Simulation summary

Hf6Nb12Al11Hg (space group Amm2) by HSE => density of states within about 0.4 eV of the Fermi level 0.529 states/eV per atom
IrLa4SSe2 (space group P2/m), neutral antisite selenium on the sulfur sublattice (SeS), 32-atom supercell, referenced to the pure elements by r2SCAN+D3(BJ)-ATM => formation energy 0.5 eV
Pb3SSe2 (space group C2/c) by HSE => computed widest gap near the Fermi level 0.804 eV, computed gap between filled and empty levels 0.804 eV
VNICl3 (space group P-1) by HSE06+D3 => volume 27 Å³/atom